crystal & symmetry & method & result \\
\hline
PrTbYb2S6 & P21/m & r²SCAN+rVV10 & first-neighbor distance r(Yb–S) 2.63 Å; first-neighbor distance r(Tb–S) 2.70 Å; first-neighbor distance r(Pr–S) 2.92 Å \\
Y$_3$MnIr$_8$ & R3m, rhombohedral & r²SCAN & minimum Ir–Ir interatomic distance 2.62 Å; first-neighbor distance r(Mn–Ir) 2.98 Å; first-neighbor distance r(Y–Ir) 3.01 Å \\
TiRhPdAu & Pmmm, orthorhombic & r²SCAN & first-neighbor distance r(Pd–Au) 2.71 Å; first-neighbor distance r(Ti–Rh) 2.71 Å \\
Rb$_3$K$_3$HgBr$_8$ & R-3m, rhombohedral & r²SCAN+rVV10 & first-neighbor distance r(Hg–Br) 2.86 Å; first-neighbor distance r(K–Br) 3.25 Å; first-neighbor distance r(Rb–Br) 3.38 Å \\
MoPd$_6$Al & P4/mmm, tetragonal & r²SCAN & first-neighbor distance r(Mo–Pd) 2.75 Å; first-neighbor distance r(Pd–Al) 2.75 Å; minimum Pd–Pd interatomic distance 2.75 Å \\
V$_4$Rh$_5$Sb$_5$ & I-4, tetragonal & r²SCAN & first-neighbor distance r(V–Rh) 2.48 Å; first-neighbor distance r(Rh–Sb) 2.56 Å \\
UP2Se6 & P42/m & r²SCAN+rVV10 & first-neighbor distance r(P–Se) 2.18 Å; first-neighbor distance r(U–Se) 2.87 Å \\
Eu$_6$IO$_{12}$ & R-3, rhombohedral & r²SCAN & first-neighbor distance r(I–O) 1.90 Å; first-neighbor distance r(Eu–O) 2.24 Å \\
TlCaTmBr$_6$ & P-31c, trigonal & r²SCAN+rVV10 & first-neighbor distance r(Tm–Br) 2.75 Å; first-neighbor distance r(Ca–Br) 2.88 Å; first-neighbor distance r(Tl–Br) 3.27 Å \\
TaV$_5$Ir$_2$ & P-4m2, tetragonal & r²SCAN & minimum V–V interatomic distance 2.39 Å; first-neighbor distance r(Ta–V) 2.44 Å; first-neighbor distance r(V–Ir) 2.68 Å \\
Y$_2$Ge$_3$ & Immm, orthorhombic & r²SCAN & minimum Ge–Ge interatomic distance 2.54 Å; first-neighbor distance r(Y–Ge) 3.00 Å \\
NaOsAsO6 & C2 & r²SCAN & first-neighbor distance r(As–O) 1.78 Å; first-neighbor distance r(Os–O) 1.84 Å; first-neighbor distance r(Na–O) 2.38 Å \\
HfZr2Sn & P4/mmm & r²SCAN & first-neighbor distance r(Hf–Sn) 3.13 Å; minimum Zr–Zr interatomic distance 3.13 Å \\
Nb$_4$Mo$_3$Cr & P4/mmm, tetragonal & r²SCAN & first-neighbor distance r(Nb–Cr) 2.73 Å; first-neighbor distance r(Nb–Mo) 2.77 Å \\
La$_3$PtGe$_2$ & Pnma, orthorhombic & r²SCAN & first-neighbor distance r(Pt–Ge) 2.69 Å; first-neighbor distance r(La–Pt) 3.03 Å \\
SrIrPdSn$_2$ & P4/nmm, tetragonal & r²SCAN & first-neighbor distance r(Ir–Sn) 2.59 Å; first-neighbor distance r(Pd–Sn) 2.67 Å; first-neighbor distance r(Sr–Pd) 3.46 Å \\
C7H16N2O4 & P21 & r²SCAN+rVV10 & first-neighbor distance r(H–O) 0.99 Å; first-neighbor distance r(H–N) 1.02 Å; first-neighbor distance r(C–H) 1.08 Å; first-neighbor distance r(C–O) 1.24 Å \\
C$_3$H$_5$BrCuN$_3$S & P2$_1$/c, monoclinic & r²SCAN+rVV10 & first-neighbor distance r(N–H) 1.02 Å; first-neighbor distance r(C–H) 1.08 Å; first-neighbor distance r(C–N) 1.30 Å; first-neighbor distance r(C–S) 1.70 Å; first-neighbor distance r(Cu–S) 2.27 Å; first-neighbor distance r(Cu–Br) 2.47 Å \\
Nb$_5$O$_9$ & P-1, triclinic & r²SCAN & first-neighbor distance r(Nb–O) 1.89 Å \\
Ba$_2$Rh$_3$AuSn$_4$ & P-4m2, tetragonal & r²SCAN & first-neighbor distance r(Rh–Sn) 2.67 Å; first-neighbor distance r(Au–Sn) 2.74 Å; first-neighbor distance r(Ba–Rh) 3.53 Å \\
TlFe$_2$Br$_6$Cl$_2$ & P-3, trigonal & r²SCAN+U+rVV10 & first-neighbor distance r(Fe–Cl) 2.14 Å; first-neighbor distance r(Fe–Br) 2.38 Å; first-neighbor distance r(Tl–Br) 2.94 Å \\
Na$_4$Sr$_3$As$_4$ & Immm, orthorhombic & r²SCAN+rVV10 & minimum As–As interatomic distance 2.53 Å; first-neighbor distance r(Na–As) 2.86 Å; first-neighbor distance r(Sr–As) 3.25 Å \\
CaLa3Rh2 & C2/m & r²SCAN & first-neighbor distance r(La–Rh) 2.81 Å; first-neighbor distance r(Ca–Rh) 2.93 Å \\
U2Ir2Sn & P4/mbm & r²SCAN & first-neighbor distance r(U–Ir) 2.78 Å; first-neighbor distance r(Ir–Sn) 2.98 Å \\
NaLi$_2$AsS$_4$ & Pmn2$_1$, orthorhombic & r²SCAN & first-neighbor distance r(As–S) 2.17 Å; first-neighbor distance r(Li–S) 2.42 Å; first-neighbor distance r(Na–S) 2.84 Å \\
Ti$_6$Ni$_5$Rh & C2/m, monoclinic & r²SCAN & first-neighbor distance r(Ti–Ni) 2.50 Å; first-neighbor distance r(Ti–Rh) 2.63 Å \\
Ta5Au & Cmmm & r²SCAN & minimum Ta–Ta interatomic distance 2.79 Å; first-neighbor distance r(Ta–Au) 2.86 Å \\
Pd5Al & P-62m & r²SCAN & minimum Pd–Pd interatomic distance 2.71 Å; first-neighbor distance r(Pd–Al) 2.73 Å \\
SrRuSn2 & P21/m & r²SCAN & first-neighbor distance r(Ru–Sn) 2.58 Å; first-neighbor distance r(Sr–Sn) 3.45 Å \\
FrMgSb & P4/nmm, tetragonal & r²SCAN+rVV10 & first-neighbor distance r(Mg–Sb) 2.93 Å; first-neighbor distance r(Fr–Sb) 3.87 Å \\
Sr$_4$Pt$_2$Bi$_5$ & P2/m, monoclinic & r²SCAN+rVV10 & minimum Pt–Pt interatomic distance 2.68 Å; first-neighbor distance r(Pt–Bi) 2.73 Å; minimum Bi–Bi interatomic distance 3.15 Å; first-neighbor distance r(Sr–Pt) 3.28 Å \\
Cs$_2$RbCd$_2$Cl$_7$ & I4/mmm, tetragonal & r²SCAN+rVV10 & first-neighbor distance r(Cd–Cl) 2.57 Å; first-neighbor distance r(Cs–Cl) 3.44 Å; first-neighbor distance r(Rb–Cl) 3.59 Å \\